{"compound": "WMn₂O₇", "space_group": "P2₁/c, No. 14", "method": "r²SCAN+U+rVV10", "atomic volume [Å³/atom]": 9.9}